Compound & Space group & Case & Functional & Remark & Result & expt. \\
\hline
chromium germanide (Cr3Ge) & P6_3/mmc & - & r2SCAN & - & volumetric mass density 7.875 g/cc; average nearest-neighbor distance 2.459 Å; unit-cell edge length a 5.138 Å; unit-cell edge length c 4.217 Å; mean bond length between the Cr site and its 12 nearest neighbours 2.566 Å & Cr3Ge (cubic, Pm-3n): density 7.68 g/cm³ \\
Al3In2N2Sb3 & Cm & - & r2SCAN & - & volumetric mass density 5.183 g/cc; average nearest-neighbor distance 2.176 Å; unit-cell edge length a 13.23 Å; b-axis lattice constant 4.048 Å; unit-cell edge length c 9.707 Å; angle β between the conventional lattice vectors a and c 119.8 ° & - \\
zirconium tantalum oxide (ZrTa3O6) & R-3 & - & HSE06 & - & volumetric mass density 8.698 g/cc; average nearest-neighbor distance 2.047 Å; unit-cell edge length a 8.150 Å; unit-cell edge length c 14.54 Å; mean bond length between the Ta site and its 5 nearest neighbours 2.135 Å & - \\
intermetallic WNb & Cmmm & - & r2SCAN & - & volumetric mass density 13.70 g/cc; average nearest-neighbor distance 2.790 Å; unit-cell edge length a 3.218 Å; b-axis lattice constant 4.559 Å; unit-cell edge length c 4.571 Å; minimum pair distance r_min around W sites 2.790 Å & - \\
CsClF2 & P6_3/mmc & - & HSE06 & - & volumetric mass density 2.779 g/cc; average nearest-neighbor distance 2.145 Å; unit-cell edge length a 4.934 Å; mean bond length between the Cl site and its 2 nearest neighbours 1.844 Å & - \\
ordered Hf0.5Zr0.5O2 & I4_1/a & - & r2SCAN & - & volumetric mass density 8.302 g/cc; average nearest-neighbor distance 2.052 Å; unit-cell edge length a 5.066 Å; unit-cell edge length c 10.40 Å; minimum pair distance r_min around Zr sites 2.082 Å & - \\
iron nitride (Fe3N2) & I4/mmm & spins alternating (110) planes & r2SCAN & - & volumetric mass density 6.643 g/cc; average nearest-neighbor distance 1.930 Å & - \\
calcium zirconium nitride (CaZrN2) & I4_1/amd & - & PBEsol & - & volumetric mass density 5.128 g/cc; average nearest-neighbor distance 2.233 Å; unit-cell edge length a 4.659 Å; unit-cell edge length c 9.509 Å; mean bond length between the Ca site and its 6 nearest neighbours 2.409 Å & - \\
CsCl-type iron monoaluminide & - & - & PBEsol & - & volumetric mass density 5.907 g/cc; average nearest-neighbor distance 2.473 Å; unit-cell edge length a 2.856 Å; minimum pair distance r_min around Fe sites 2.473 Å & density 5.56 g/cm³, a = 2.903 Å (CsCl type) \\
zirconium chromium aluminum carbide (Zr2Cr2AlC3) & P6_3/mmc & - & PBEsol & - & volumetric mass density 5.895 g/cc; average nearest-neighbor distance 2.188 Å; unit-cell edge length a 3.141 Å; unit-cell edge length c 23.05 Å; mean bond length between the Zr site and its 6 nearest neighbours 2.314 Å & - \\
LuF3 (lutetium(III) fluoride) & P6_3/m & - & PBEsol & doubtful & volumetric mass density 7.678 g/cc & LuF3 (Pnma): density 8.3 g/cm³ \\
CsNbI5Cl & P1 & - & PBEsol & - & volumetric mass density 4.797 g/cc; average nearest-neighbor distance 2.770 Å; unit-cell edge length a 6.881 Å; b-axis lattice constant 6.917 Å; unit-cell edge length c 6.927 Å; mean bond length between the Cs site and its 11 nearest neighbours 3.971 Å & - \\